gas-phase dissociation MoOCl(OEt)⁺ → MoO(OEt) + Cl⁺ / ωB97M-V//ωB97X-D3(BJ) (remark: not checked against measurements) / energy change on dissociation at 0 K 9.16 eV
gas-phase dissociation GeCl2(SMe2)⁺ → GeCl(SMe2) + Cl⁺ / ωB97M-V//ωB97X-D3(BJ) (remark: not checked against measurements) / energy change on dissociation at 0 K 8.64 eV
the gas-phase dissociation RuOF2⁻ → RuOF⁻ + F / ωB97M-V//ωB97X-D3(BJ) (remark: not checked against measurements; a ground state's spin is unsure) / energy change on dissociation at 0 K 4.84 eV
gas-phase dissociation MoEtCl4⁻ → MoCl4 + C2H5⁻ / ωB97M-V//ωB97X-D3(BJ) (remark: not checked against measurements) / energy change on dissociation at 0 K 4.92 eV
gas-phase dissociation Zr(NH2)2(NMe2)2⁺ → Zr(NH2)2(NMe2)⁺ + NMe2 / ωB97M-V//ωB97X-D3(BJ) (remark: not checked against measurements) / energy change on dissociation at 0 K 2.26 eV
breakup of the free AlCl(NCO)⁻ ion into separated AlCl and NCO⁻ fragments / ωB97M-V//ωB97X-D3(BJ) (remark: not checked against measurements) / energy change on dissociation at 0 K 1.91 eV
gas-phase cleavage of the parent ion RuO2(OH)2⁺ into the fragment ion RuO(OH)2⁺ and atomic O / ωB97M-V//ωB97X-D3(BJ) (remark: not checked against measurements; unsure, as CCSD(T) disagrees) / energy change on dissociation at 0 K 2.83 eV
loss of Br⁻ from gaseous SnBr4⁻ to give SnBr3 / ωB97M-V//ωB97X-D3(BJ) (remark: not checked against measurements) / energy change on dissociation at 0 K 2.21 eV